First-principles data

CoMo3Sb4O4F36 (P1) was studied in r2SCAN+U+rVV10, where its bulk modulus B0 equals 17 GPa.
LaMgAg₄ (Cmmm, No. 65) was studied in DFT-r2SCAN, where its bulk modulus B0 equals 73 GPa.
Within DFT-r2SCAN, Y3Cu2Ga9 (Immm) is found to have a bulk modulus B0 of 88 GPa.
Within DFT-r2SCAN, hexagonal perovskite Ba₅Ta₄O₁₅ is found to have a bulk modulus B0 of 127 GPa.
TlPt₂Se₃ (P3̄m1, No. 164) was studied in r2SCAN+rVV10, where its bulk modulus B0 equals 42 GPa.
Within DFT-r2SCAN, Ba6ZrO8 (Fm-3m) is found to have a bulk modulus B0 of 80 GPa.
Ti₃V₂Si₃ (P6₃/mcm, No. 193) was studied in DFT-r2SCAN, where its bulk modulus B0 equals 161 GPa.
Within DFT-r2SCAN, NaCl-type thulium monobismuthide is found to have a bulk modulus B0 of 61 GPa.
Within DFT-r2SCAN, Cu2ZrSn (Fm-3m) is found to have a bulk modulus B0 of 129 GPa.
Within DFT-r2SCAN, ScInS₃ (Cmc2₁, No. 36) is found to have a bulk modulus B0 of 29 GPa.
Within DFT-r2SCAN, BiGaTeO₆ (P3̄1c, No. 163) is found to have a bulk modulus B0 of 151 GPa.
Within r2SCAN+rVV10, Y₇Te₂ (Pnma, No. 62) is found to have a bulk modulus B0 of 51 GPa.
K₈Li₃₁Al₈O₃₂ (P1, No. 1) was studied in DFT-r2SCAN, where its bulk modulus B0 equals 64 GPa.
Within r2SCAN+rVV10, Ag₂₄IrP₇Te₃₂ (P1, No. 1) is found to have a bulk modulus B0 of 35 GPa.
Within DFT-r2SCAN, Pd6CuSb (Fm-3m) is found to have a bulk modulus B0 of 171 GPa.
Hf₂Mn₃Ni (R3̄m, No. 166) was studied in DFT-r2SCAN, where its bulk modulus B0 equals 113 GPa.